Simulation summary

Cs2AgPbBr3Cl3 (Fmm2) was studied in rev-vdW-DF2 (remark: doubtful: it includes the strain energy of another functional's geometry), where its formation energy referenced to the I4/m phases of Cs₂AgPbCl₆ and Cs₂AgPbBr₆ equals 4.482 meV atom⁻¹.